First-principles data

| crystal | symmetry | system | theory | remark | result |
|---|---|---|---|---|---|
| beta-gallia | C2/m | Al_{Ga}–V_{Ga} pair, charge -3, on the Ga site with 4 O at 1.84 to 1.87 Å | r2SCAN | such values missed their lab check, which had only other elements | initial-state Ga 2p binding-energy shift from the perfect crystal (mean over 4 atoms 2.8 Å from the defect's centre) -1.18 eV; initial-state Ga 2p binding-energy shift from the perfect crystal (mean over 3 atoms 3.4 Å from the defect's centre) -1.02 eV |
| gallium monoarsenide | - | N_{As}–V_{As} pair, charge +1 | r2SCAN | such values missed their lab check, which had only other elements; one k-point can split like atoms by about 0.3 eV | initial-state Ga 2p binding-energy shift from the perfect crystal (one atom 4.0 Å from the defect's centre) 0.62 eV |
| gallium mononitride | - | F_{N}–F_{N} pair, charge 0 | r2SCAN | such values missed their lab check, which had only other elements | initial-state Ga 2p binding-energy shift from the perfect crystal (one atom 1.9 Å from the defect's centre) -0.01 eV; initial-state Ga 2p binding-energy shift from the perfect crystal (mean over 2 atoms 2.4 Å from the defect's centre) 0.62 eV; initial-state Ga 2p binding-energy shift from the perfect crystal (one atom 2.5 Å from the defect's centre) 0.30 eV; initial-state Ga 2p binding-energy shift from the perfect crystal (one atom 2.7 Å from the defect's centre) 0.54 eV; initial-state Ga 2p binding-energy shift from the perfect crystal (one atom 3.4 Å from the defect's centre, the lower in value of 2 sorts there) -0.06 eV; initial-state Ga 2p binding-energy shift from the perfect crystal (one atom 3.4 Å from the defect's centre, the higher in value of 2 sorts there) 0.04 eV |
| InGaZnO4 | P2/m | vacancy of O next to interstitial H, Ga and Zn ordered in rows, charge +1, on the O site with 2 Ga at 1.88 to 2.15 Å and 2 Zn at 1.97 Å | r2SCAN | such values missed their lab check, which had only other elements | initial-state Ga 2p binding-energy shift from the perfect crystal (one atom 1.8 Å from the defect's centre) 0.80 eV; initial-state Zn 2p binding-energy shift from the perfect crystal (mean over 2 atoms 2.0 Å from the defect's centre) 1.12 eV; initial-state Ga 2p binding-energy shift from the perfect crystal (one atom 2.5 Å from the defect's centre) 0.66 eV; initial-state In 3d binding-energy shift from the perfect crystal (one atom 3.3 Å from the defect's centre) 0.25 eV |